Simulation summary

pristine Pt(111), surface Pt atom (bonded to 9 Pt, and to C of the adsorbate; 0.2 Å above the adsorbate-free surface's top heavy atom; one of 2 alike) beside the adsorbed product of the step Et* → CH2=CH2* + H* (earlier: Et is adsorbed alone), surface coverage 0.94 nm⁻² | RPBE ΔSCF on r2SCAN+rVV10 geometries (remark: the program warned about the relaxation's electronic state; the product may have lower forms) | Pt 4f7/2 binding energy (referenced to the Fermi level, calibrated to one measured line) 71.33 eV | Pt 4f7/2 BE shift from the substrate signal 0.27 eV